Q: What does PBEsol ΔSCF on r2SCAN+rVV10 geometries give for a surface Ru atom (bonded to 9 Ru; level with the surface's top heavy atom; one of 16 alike) of Ru(0001) (clean surface)?
A: The ruthenium 3d5/2 electron binding energy below the Fermi level after calibration against a single experimental peak is 279.67 eV and the Ru 3d5/2 BE shift from the substrate signal is -0.33 eV.

Task: estimate the RPBE ΔSCF on r2SCAN+rVV10 geometries result for a surface Ru atom (bonded to 6 Al and 4 Ru, and to O of the adsorbate; 0.1 Å above the adsorbate-free surface's top heavy atom) beside intact adsorbed SiMe3(OH) on clean RuAl(110) (surface coverage 1.00 nm⁻²) (remark: its lab check passed, but had no case like this; its calibration, in a metal, may not carry over).
Answer: ruthenium 3d5/2 electron binding energy below the Fermi level after calibration against a single experimental peak 278.80 eV